DFT results

r2SCAN predicts that InPd5Se [P4/mmm] has a V/N of 17 A^3/atom.

PBEsol gives NbVN2 [P-6m2] a DOS within ~0.4 eV of E_F of 0.355 states/eV per atom.